With DFT (r2SCAN), we obtain for Fe$_{2}$GaIr in F-43m a Ga 4p orbital occupancy per atom of 2.7 and a centre of gravity of the occupied Ga 4p states with respect to the Fermi energy of -4.32 eV. With r2SCAN+rVV10, we obtain for C$_{10}$H$_{13}$N$_{3}$O$_{3}$ in P2$_{1}$ a C 2p orbital occupancy per atom of 2.8, a C 2p-band center vs. VBM (occupied states) of -5.66 eV, a H 1s orbital occupancy per atom of 0.6, a H 1s-band center vs. VBM (occupied states) of -6.04 eV, an O 2p orbital occupancy per atom of 4.5 and an O 2p-band center vs. VBM (occupied states) of -3.85 eV. With DFT (r2SCAN), we obtain for LaZrGa3 in Cmcm a La 5d orbital occupancy per atom of 2.1, a centre of gravity of the occupied La 5d states with respect to the Fermi energy of -1.98 eV, a La 4f orbital occupancy per atom of 0.1, a centre of gravity of the occupied La 4f states with respect to the Fermi energy of -1.54 eV, a Zr 4d orbital occupancy per atom of 2.9 and a centre of gravity of the occupied Zr 4d states with respect to the Fermi energy of -1.45 eV. With DFT (r2SCAN), we obtain for Fe$_{7}$Ge$_{6}$Sc$_{4}$ in Im-3m a Ge 4p orbital occupancy per atom of 3.2 and a centre of gravity of the occupied Ge 4p states with respect to the Fermi energy of -3.46 eV. Calculations on Ge$_{3}$IrTe$_{4}$Y$_{8}$ in R-3m with r2SCAN+rVV10 yield an Y 4d orbital occupancy per atom of 1.9, a centre of gravity of the occupied Y 4d states with respect to the Fermi energy of -2.69 eV, an Ir 5d orbital occupancy per atom of 8.3, a centre of gravity of the occupied Ir 5d states with respect to the Fermi energy of -2.61 eV, a Ge 4s orbital occupancy per atom of 1.4 and a centre of gravity of the occupied Ge 4s states with respect to the Fermi energy of -8.06 eV. With DFT (r2SCAN), we obtain for Au$_{2}$FePd$_{9}$ in P4/mmm a Fe 3d orbital occupancy per atom of 6.3, a centre of gravity of the occupied Fe 3d states with respect to the Fermi energy of -4.08 eV, a Pd 4d orbital occupancy per atom of 9.3, a centre of gravity of the occupied Pd 4d states with respect to the Fermi energy of -2.51 eV, an Au 5d orbital occupancy per atom of 9.7 and a centre of gravity of the occupied Au 5d states with respect to the Fermi energy of -4.08 eV. Calculations on TiCuSn in P63mc with DFT (r2SCAN) yield a Ti 3d orbital occupancy per atom of 3.0, a centre of gravity of the occupied Ti 3d states with respect to the Fermi energy of -1.76 eV, a Cu 3d orbital occupancy per atom of 9.7, a centre of gravity of the occupied Cu 3d states with respect to the Fermi energy of -3.85 eV, a Sn 5s orbital occupancy per atom of 1.4 and a centre of gravity of the occupied Sn 5s states with respect to the Fermi energy of -8.59 eV. Calculations on HO$_{8}$Se$_{2}$TlU in P2$_{1}$/c with DFT (r2SCAN) yield an O 2p orbital occupancy per atom of 4.7 and an O 2p-band center vs. VBM (occupied states) of -2.55 eV. With r2SCAN+rVV10, we obtain for AgBr$_{6}$O$_{2}$Os$_{2}$ in Cm a Br 4p orbital occupancy per atom of 5.2 and a centre of gravity of the occupied Br 4p states with respect to the Fermi energy of -2.91 eV. Calculations on Al$_{2}$Pt$_{2}$Zn in P4/mbm with DFT (r2SCAN) yield a Pt 5d orbital occupancy per atom of 9.1, a centre of gravity of the occupied Pt 5d states with respect to the Fermi energy of -4.51 eV, a Zn 3d orbital occupancy per atom of 10, a centre of gravity of the occupied Zn 3d states with respect to the Fermi energy of -7.94 eV, an Al 3p orbital occupancy per atom of 2.4 and a centre of gravity of the occupied Al 3p states with respect to the Fermi energy of -4.88 eV. With DFT (r2SCAN), we obtain for GaLaNiRhSn in P4/nmm a La 5d orbital occupancy per atom of 2.1, a centre of gravity of the occupied La 5d states with respect to the Fermi energy of -2.44 eV, a La 4f orbital occupancy per atom of 0.2, a centre of gravity of the occupied La 4f states with respect to the Fermi energy of -1.69 eV, a Ni 3d orbital occupancy per atom of 8.9 and a centre of gravity of the occupied Ni 3d states with respect to the Fermi energy of -1.66 eV. With r2SCAN+U, we obtain for CeFr$_{2}$I$_{6}$Na in Fm-3m a Ce 5d orbital occupancy per atom of 1.8, a Ce 4f orbital occupancy per atom of 1.2, a Ce 4f-band center vs. VBM (occupied states) of -0.11 eV, an I 5p orbital occupancy per atom of 5.5 and an I 5p-band center vs. VBM (occupied states) of -1.56 eV.